Computed values

Compound; Space group; Method; Result
Sc13Hf2; P-1, No. 2; DFT (r2SCAN); "states at Fermi level with spin-orbit coupling 1.16 per eV per atom; cohesive energy with spin-orbit coupling 4.19 eV/atom"
SrCoGe2; Cmcm; DFT (r2SCAN); "mean Bader basin volume (Sr) 18.0 Å³; mean Bader basin volume (Co) 15.4 Å³; mean Bader basin volume (Ge) 22.7 Å³"
SrIrPdGaSn; P4/nmm, No. 129; DFT (r2SCAN); "permittivity at 633 nm (ε1) -7.6; permittivity at 633 nm (ε2) 14"
Sr2InBiN; P4/mmm; r2SCAN+rVV10; "field gradient Vzz (N) 9.45 ×10²¹ V/m²; field gradient's asymmetry (N) 0.00; quadrupole coupling size (N) 4.67 MHz; highest NQR line (N) 3.50 MHz"